Simulation summary

Compound & Space group & Functional & Remark & Excess enthalpy over a mechanical mixture of I4mm LaPtGa3 and I4mm LaPtGe3 [meV atom⁻¹] \\
\hline
GaGe5La2Pt2 & No. 38 & WC & doubtful: it includes the strain energy of another functional's geometry & -9.899 \\